First-principles data

| Crystal | Symmetry | Method | Energy of formation [eV/atom] |
|---|---|---|---|
| Ag1 Bi1 Cr2 O6 | #146 | r²SCAN | -1.5 |
| Mg4 O13 S3 | #217 | PBE | -1.9 |